{"compound": "a-InGaZnO4", "system": "Zn atom (with a share of the trapped electrons; neighbours O at 1.89, 1.98 and 2.00 Å; nearest metal In at 2.68 Å; 2.27 Å from the defect) at an O vacancy holding one H (charge -1; as H on metal; the missing O was bonded to 1 In, 1 Ga and 2 Zn; nearest metals Ga at 2.0 Å, In at 2.1 Å, Zn at 2.3 Å, Zn at 2.4 Å and In at 3.6 Å)", "method": "DFT (r2SCAN)", "remark": "not checked against measurements; a learned potential made the glass; it may ionize in a larger cell; metals trap two of the electrons, and in HSE06 such forms are almost never as stable as charge +1; without the cell's charged background, about 0.2 eV higher per unit of positive charge; with the core hole its sign may differ", "initial-state Zn 1s binding-energy shift (relative to its element's mean in the defect-free film) [eV]": 0.24, "initial-state Zn 1s binding-energy shift (relative to the same atom without the defect) [eV]": 0.00}
{"compound": "amorphous In-Zn oxide (In:Zn = 1:3)", "system": "Zn atom (bonded to 4 O; 3.95 Å from the defect) at interstitial H (charge +1; as a hydroxyl; nearest metals Zn at 2.4 Å, Zn at 2.5 Å, Zn at 2.6 Å, In at 2.7 Å and Zn at 2.8 Å)", "method": "DFT (r2SCAN)", "remark": "not checked against measurements; a learned potential made the glass; includes a lasting rearrangement of the glass; without the cell's charged background, about 0.2 eV higher per unit of positive charge; with the core hole its sign may differ", "initial-state Zn 1s binding-energy shift (relative to its element's mean in the defect-free film) [eV]": -0.27, "initial-state Zn 1s binding-energy shift (relative to the same atom without the defect) [eV]": 0.01}